Simulation summary

Zn7S6Se (space group Imm2), -1.5% biaxial strain in the (001) plane, other dimensions held | mBJ (remark: doubtful: the differences between the cells may be largely numerical noise or rounding) | conduction-band effective mass 0.26 mₑ
Sc2YAlN4 (space group Cm) | DFT-PBEsol | conduction-band effective mass 0.25 mₑ
Mo2SSe2Te (space group Cm), -1.2% uniaxial strain along [001] | r2SCAN+D3(BJ) | conduction-band effective mass 0.63 mₑ
Cd₄S₃Se (space group R3m, No. 160) | MS2 | conduction-band effective mass 0.13 mₑ
KScZr₂O₆ (potassium scandium zirconium oxide) (space group Amm2, No. 38) | DFT (r2SCAN) | conduction-band effective mass 1.56 mₑ
Sr₆GaN₅ (strontium gallium nitride) (space group P6₃/mcm, No. 193), under biaxial strain of +2% in the (0001) plane | DFT-PBEsol | conduction-band effective mass 0.28 mₑ
MoW₃S₆Se₂ (space group Cm, No. 8), uniaxial [001] strain of -1.6% | PBE+D3(BJ) (remark: doubtful) | conduction-band effective mass 0.51 mₑ
Mg₃B₂O₆ (space group Pnnm, No. 58), under biaxial strain of -3% in the (010) plane | DFT-PBEsol | conduction-band effective mass 0.45 mₑ
Li₄SrSe₂Br₂ (space group P4/mmm, No. 123), uniaxial [110] strain of +0.75% | PW91 | conduction-band effective mass 0.62 mₑ
Y2In3N5 (space group R-3m) | DFT-PBEsol | conduction-band effective mass 0.16 mₑ
cinnabar (HgS) (space group P3₂21, No. 154) | DFT (r2SCAN) | conduction-band effective mass 0.56 mₑ; vs experiment: HgS (β, F-43m): electron mass 0.028 m_e
TiSiC2 (space group P3m1) | DFT-PBE (remark: doubtful) | conduction-band effective mass 0.78 mₑ
LiFeBiNbO6 (space group Pm) | WC (remark: doubtful) | conduction-band effective mass 1.36 mₑ
NaCuH₂S₂ (space group C2, No. 5) | DFT (r2SCAN) | conduction-band effective mass 0.63 mₑ
LaLuAl₂O₆ (lanthanum lutetium aluminum oxide) (space group R32, No. 155) | revTPSS | conduction-band effective mass 1.54 mₑ
NaNbN₂ (sodium niobium nitride) (space group R-3m, No. 166) | DFT-PBEsol | conduction-band effective mass 0.60 mₑ
KBBF (KBe2BO3F2) (space group R32), -2.25% biaxial strain in the (0001) plane | DFT-PBE | conduction-band effective mass 0.59 mₑ
MgO (magnesium oxide) | DFT-PBE | conduction-band effective mass 0.34 mₑ
GeSiS₄ (space group I-4, No. 82), uniaxial [110] strain of +1.2% | DFT-PBE | conduction-band effective mass 1.17 mₑ
SnSi3O8 (space group C2/m), +4.5% shear strain between [100] and [010] | DFT (LDA) | conduction-band effective mass 0.35 mₑ
CsNaPb₂Br₆ (cesium sodium lead bromide) (space group P4/mmm, No. 123), at the lattice parameters of CsNaPb₂I₆ | DFT-PBEsol | conduction-band effective mass 0.26 mₑ
PbZrO₂Se (space group P4/mmm, No. 123) | DFT-PBE | conduction-band effective mass 0.14 mₑ
Sr₂TiSnO₆ (strontium titanium tin oxide) (space group I4/m, No. 87), +2.4% biaxial strain parallel to (001), zero out-of-plane strain | optB88-vdW | conduction-band effective mass 0.49 mₑ
ZnBi₂Te₄ (zinc bismuth telluride), two-dimensional (2D) nanosheet, in-plane strain: +3.6%, biaxial | DFT-PBE | conduction-band effective mass 0.08 mₑ